Q: What does r2SCAN give for a (112̄0) slab of Hg₂Zn₃Te₅ (space group R3m, #160) (8.8-Å-thick slab)?
A: The specific surface energy is 0.20 J m⁻².

Task: estimate the PBEsol result for the (100) surface of BaZnO2 (space group Pnma) (11.9 Å film).
Answer: specific surface energy 0.98 J m⁻²

Q: What does SevenNet-0 (machine-learned potential) give for a (100) slab of Ru₂NiCuAl₄ (space group I4mm, #107) (4.0-Å-thick slab)?
A: The specific surface energy is 1.61 J m⁻².

Q: What does r2SCAN give for a (001) slab of NbW (space group P4/nmm, #129) (19.4-Å-thick slab)?
A: The specific surface energy is 3.04 J m⁻².

Q: What does GAM give for a (110) slab of MnRhCoZn (space group F4̄3m, #216) (8.2-Å-thick slab) (remark: doubtful: it includes the strain energy of another functional's geometry)?
A: The specific surface energy is 1.62 J m⁻².

Task: estimate the r²SCAN+rVV10 result for a (100) slab of Zr₄CoPt (space group I422, #97) (13.0-Å-thick slab).
Answer: specific surface energy 2.14 J m⁻²

Task: estimate the HSEsol result for a (100) slab of LaRhNiAl₂ (space group P4/nmm, #129) (8.5-Å-thick slab) (remark: doubtful: it includes the strain energy of another functional's geometry).
Answer: specific surface energy 1.62 J m⁻²

Task: estimate the r2SCAN result for a (101̄0) slab of Mg₂PdGa₃ (space group P6₃/mmc, #194) (13.6-Å-thick slab).
Answer: specific surface energy 0.71 J m⁻²

Q: What does r²SCAN+SOC give for a (100) slab of Pd₄Au₂Cu₅ (space group C2/m, #12) (12.8-Å-thick slab)?
A: The specific surface energy is 1.69 J m⁻².

Task: estimate the HISS result for a (100) slab of Ca₂Cu₃O₅ (space group Cmmm, #65) (7.7-Å-thick slab) (remark: doubtful: it includes the strain energy of another functional's geometry).
Answer: specific surface energy 1.03 J m⁻²

Task: estimate the r2SCAN result for a (010) slab of BaO₆Cl₂ (space group Fdd2, #43) (6.7-Å-thick slab).
Answer: specific surface energy 0.23 J m⁻²

Q: What does LDA give for a (100) slab of CaBiO₂I (space group I4mm, #107) (8.0-Å-thick slab)?
A: The specific surface energy is 0.71 J m⁻².

Q: What does PET-OMat-S (machine-learned potential) give for a (110) slab of NbAu₂Ag (space group P4/mmm, #123) (6.1-Å-thick slab)?
A: The specific surface energy is 1.30 J m⁻².

Q: What does HSE06 give for a (010) slab of Ca₂ZnNAs (space group P2₁/m, #11) (5.7-Å-thick slab)?
A: The specific surface energy is 1.06 J m⁻².

Q: What does HSE06 give for a (101̄0) slab of Mg₃La₃PdIn₂ (space group P6̄2m, #189) (6.6-Å-thick slab) (remark: doubtful: it includes the strain energy of another functional's geometry)?
A: The specific surface energy is 1.02 J m⁻².

Q: What does BEEF-vdW give for a (100) slab of CoPSe (space group P2₁/c, #14) (11.1-Å-thick slab) (remark: doubtful: it includes the strain energy of another functional's geometry)?
A: The specific surface energy is 0.57 J m⁻².